DFT results

According to rev-vdW-DF2//r2SCAN+rVV10, the reaction H* + H* → H2(g) (recombinative desorption) at neighbouring atoms of two dimers in one row (Ge-H and Ge-H) on H-covered Ge(001)-2×1, with one Sn atom as the first atom's partner in its dimer (periodic surface cell, 2.56 nm²) (remark: r2SCAN+rVV10 missed its lab check on barriers) has an Ea of 1.36 eV and an activation energy of the reverse reaction starting from the adsorbed products of 0.30 eV.